InPt2Si2 in #12
functional: PET-OMAD-S (machine-learned potential)
remark: without LO-TO splitting
highest zone-center phonon: 409 cm⁻¹

AcInS2 in P21/m
functional: r2SCAN meta-GGA
remark: without LO-TO splitting
highest zone-center phonon: 276 cm⁻¹